Simulation summary

Formula & Space group & Method & Formation energy [eV per atom] \\
\hline
Sc3AlO & #221 & DFT-PBEsol & -1.55 \\
Cd3Zn3S2Se4 & #156 & DFT-PBEsol & -0.62 \\
PbHg2SeTe2 & #139 & DFT-r2SCAN & -0.23 \\
MgInMnCl6 & P312 & DFT-r2SCAN & -1.58 \\